Calculated properties

Compound & Symmetry & System & Theory & Remark & Binding energy of the solute–vacancy pair (positive values mean binding) [eV] \\
\hline
RuTi & Pm-3m & Re migration by the vacancy mechanism, on Ru's site, paired with a vacancy of Ru & r2SCAN meta-GGA & not checked against measurements & -0.04 \\
hexagonal tungsten monocarbide & P$\bar{6}$m2, No. 187 & K diffusing by the vacancy mechanism, on the W sublattice, in a pair with one W vacancy & r2SCAN meta-GGA & not checked against measurements; may not be converged with the cell's size & 2.84 \\
hexagonal pentatitanium trisilicide & P6$_3$/mcm, No. 193 & Os diffusing by the vacancy mechanism, on the Ti sublattice, in a pair with one Ti vacancy & r2SCAN meta-GGA & not checked against measurements & 0.10 \\
cubic IrAl & Pm$\bar{3}$m, No. 221 & Ti diffusing by the vacancy mechanism, on the Ir sublattice, in a pair with one Ir vacancy & optB86b-vdW on r²SCAN geometries & not checked against measurements & 0.01 \\
Mo3Al & Pm-3n & Pt migration by the vacancy mechanism, on Mo's site, paired with a vacancy of Mo & RPBE on r²SCAN geometries & not checked against measurements & 0.94 \\
cubic ScAl & Pm$\bar{3}$m, No. 221 & Ni diffusing by the vacancy mechanism, on the Al sublattice, in a pair with one Al vacancy & RPBE on r²SCAN geometries & not checked against measurements & 0.14 \\
hexagonal niobium(III) nitride & P$\bar{6}$m2, No. 187 & Au diffusing by the vacancy mechanism, on the Nb sublattice, in a pair with one Nb vacancy & RPBE on r²SCAN geometries & not checked against measurements & 0.36 \\
cubic nickel monoaluminide & Pm$\bar{3}$m, No. 221 & Hf diffusing by the vacancy mechanism, starting from Hf_Ni + V_Ni, lowest-energy pair with Hf moved to the Al site & RPBE on r²SCAN geometries & not checked against measurements; the host rearranges differently round the pair and the lone vacancy & 0.31 \\
hexagonal Ti$_2$AlN & P6$_3$/mmc, No. 194 & Be diffusing by the vacancy mechanism, on the Al sublattice, in a pair with one Al vacancy & optB86b-vdW on r²SCAN geometries & not checked against measurements & -0.04 \\
orthorhombic titanium monosilicide & Pnma, No. 62 & In diffusing by the vacancy mechanism, on the Si site, paired with a V_Si, axes b < c < a & optB86b-vdW on r²SCAN geometries & not checked against measurements & 0.27 \\
hexagonal dipalladium silicide & P$\bar{6}$2m, No. 189 & Ru diffusing by the vacancy mechanism, on the Pd sublattice, in a pair with one Pd vacancy & RPBE on r²SCAN geometries & not checked against measurements & 0.10 \\
VN & P-6m2 & Y migration by the vacancy mechanism, on V's site, paired with a vacancy of V & RPBE on r²SCAN geometries & not checked against measurements; a structure wasn't relaxed in its final electronic state & 1.30 \\
hexagonal Ta$_2$AlC & P6$_3$/mmc, No. 194 & Re diffusing by the vacancy mechanism, on the Al sublattice, in a pair with one Al vacancy & PBEsol on r²SCAN geometries & not checked against measurements & 0.06 \\
Ti2CN & I41/amd & Be migration by the vacancy mechanism, an ordered alloy, on Ti's site, paired with a vacancy of Ti & PBEsol on r²SCAN geometries & not checked against measurements & -0.01 \\
orthorhombic zirconium disilicide & Cmcm, No. 63 & Co diffusing by the vacancy mechanism, replacing Si, paired with a vacancy on the Si sublattice, axis lengths c < a < b & RPBE on r²SCAN geometries & not checked against measurements & 0.84 \\
tetragonal niobium trialuminide & I4/mmm, No. 139 & In diffusing by the vacancy mechanism, on the Al sublattice, in a pair with one Al vacancy & r2SCAN meta-GGA & not checked against measurements & 0.17 \\
tetragonal TiTaN$_2$ & I4$_1$/amd, No. 141 & Mn diffusing by the vacancy mechanism, ordered compound, not a random alloy, X_N–V_N pair (X = migrating atom) & RPBE on r²SCAN geometries & not checked against measurements & 0.29 \\
tetragonal dititanium nitride & P4$_2$/mnm, No. 136 & Zr diffusing by the vacancy mechanism, on the Ti sublattice, in a pair with one Ti vacancy & r2SCAN meta-GGA & not checked against measurements & 0.18 \\
RhSi & Pnma & In migration by the vacancy mechanism, on Si's site, paired with a vacancy of Si, axes b < a < c & PBEsol on r²SCAN geometries & not checked against measurements & 0.36 \\
cubic OsAl & Pm$\bar{3}$m, No. 221 & Hf diffusing by the vacancy mechanism, starting from Hf_Os + V_Os, lowest-energy pair with Hf moved to the Al site & r2SCAN meta-GGA & not checked against measurements; the host rearranges differently round the pair and the lone vacancy & 0.61 \\
MoN & Pnma & Fe migration by the vacancy mechanism, on Mo's site, paired with a vacancy of Mo, axes b < c < a & PBEsol on r²SCAN geometries & not checked against measurements; the perfect host can distort, which makes this less sure & -0.09 \\
hexagonal titanium diboride & P6/mmm, No. 191 & Ge diffusing by the vacancy mechanism, on the Ti sublattice, in a pair with one Ti vacancy & RPBE on r²SCAN geometries & not checked against measurements; may not be converged with the cell's size & 0.60 \\
hexagonal molybdenum monophosphide & P$\bar{6}$m2, No. 187 & vanadium diffusing by the vacancy mechanism, on the Mo sublattice, in a pair with one Mo vacancy & r2SCAN meta-GGA & not checked against measurements & 0.00 \\
Ni2Al3 & P-3m1 & K migration by the vacancy mechanism, on Ni's site, paired with a vacancy of Ni & PBEsol on r²SCAN geometries & not checked against measurements; the host rearranges differently round the pair and the lone vacancy; in the lowest pair an atom of Al has filled the Ni vacancy and left its own site empty & 2.54 \\
HfC & Fm-3m & Ag migration by the vacancy mechanism, on C's site, paired with a vacancy of C & RPBE on r²SCAN geometries & not checked against measurements & 0.16 \\
cubic titanium(IV) carbide & Fm$\bar{3}$m, No. 225 & Be diffusing by the vacancy mechanism, on the C sublattice, in a pair with one C vacancy & r2SCAN meta-GGA & not checked against measurements & 0.35 \\
cubic hafnium(III) nitride & Fm$\bar{3}$m, No. 225 & Nb diffusing by the vacancy mechanism, on the Hf sublattice, in a pair with one Hf vacancy & PBEsol on r²SCAN geometries & not checked against measurements & 0.05 \\
orthorhombic nickel monosilicide & Pnma, No. 62 & Rh diffusing by the vacancy mechanism, substitutional on the Ni site, paired with a Ni vacancy, b < a < c setting & r2SCAN meta-GGA & not checked against measurements & 0.06 \\
cubic rhodium aluminide & Pm$\bar{3}$m, No. 221 & Ir diffusing by the vacancy mechanism, on the Rh sublattice, in a pair with one Rh vacancy & optB86b-vdW on r²SCAN geometries & not checked against measurements & 0.09 \\
WSi2 & I4/mmm & Hf migration by the vacancy mechanism, on W's site, paired with a vacancy of W & RPBE on r²SCAN geometries & not checked against measurements; may not be converged with the cell's size & 0.07 \\
hexagonal hafnium diboride & P6/mmm, No. 191 & Ca diffusing by the vacancy mechanism, on the Hf sublattice, in a pair with one Hf vacancy & r2SCAN meta-GGA & not checked against measurements; may not be converged with the cell's size & -0.40 \\
cubic ruthenium monosilicide & Pm$\bar{3}$m, No. 221 & Pt diffusing by the vacancy mechanism, on the Si sublattice, in a pair with one Si vacancy & r2SCAN meta-GGA & not checked against measurements & -0.05 \\